| Compound | Space group | Case | Method | Remark | Result |
|---|---|---|---|---|---|
| sodium yttrium scandium sulfide (Na₂YScS₄) | P3̄m1, No. 164 | - | LDA (VWN) | doubtful | harmonic average of the effective mass of holes over crystal directions 0.710 m_0 |
| Al<sub>3</sub>PtRh<sub>2</sub> | #123 | - | optB88-vdW | - | DOS within ~0.2 eV of E<sub>F</sub> 0.450 states/eV per atom |
| PdAgC4N4 | Cmcm | - | DFT-LDA | doubtful: it includes the strain energy of another functional's geometry | E<sub>f</sub> 0.6 eV/atom |
| Mo<sub>4</sub>RuNb | #65 | - | HSE06 hybrid DFT | - | volume per atom 15 Å³ per atom |
| GaInNAs | #160 | (0001) plane strained biaxially by -1% | r2SCAN+D4 | - | strain energy 2.138 meV per atom; average in-plane stress (tensile positive) -1.861 GPa |
| quaternary Heusler SnNiCoMn | #216 | (001) plane strained biaxially by -0.5% | DFT-LDA | - | DOS within ~0.2 eV of E<sub>F</sub> 0.934 states/eV per atom; mean magnitude of the group velocity on the Fermi surface 3.076 10⁵ m/s; spin polarization around the Fermi energy -42.79 %; largest on-site spin moment 3.287 Bohr magnetons |
| Al<sub>3</sub>La<sub>2</sub>Ge | #187 | at the lattice parameters of Sr<sub>2</sub>Al<sub>3</sub>Ge | HSE06 hybrid DFT | - | DOS within ~0.2 eV of E<sub>F</sub> 0.376 states/eV per atom |
| Al<sub>8</sub>PtNi<sub>3</sub> | #221 | - | BEEF-vdW | - | E<sub>f</sub> -0.5 eV/atom |
| RbCsIn2Se4 | P-6m2 | - | DFT (PBEsol) | doubtful | static relative permittivity 15 |
| SnMoVTiS<sub>8</sub> | #10 | - | DFT-LDA | doubtful: it includes the strain energy of another functional's geometry | TiV<sub>2</sub>SnS<sub>8</sub>–TiMo<sub>2</sub>SnS<sub>8</sub> mixing energy (P2/m endmembers as reference) 0.930 meV per atom |
| AgScGeO₄ | I4̄, No. 82 | - | DFT (PBEsol) | - | electron band mass 0.55 m_0 |
| Mg<sub>2</sub>SrBa | #123 | - | DFT (PBEsol) | - | density ρ 3.058 g cm⁻³; average nearest-neighbor distance ⟨d<sub>NN</sub>⟩ 3.641 Å; length of lattice vector a 5.989 Å; length of lattice vector c 4.142 Å; average distance from Ba to its 8 nearest neighbors 3.641 Å; average distance from Sr to its 8 nearest neighbors 3.641 Å |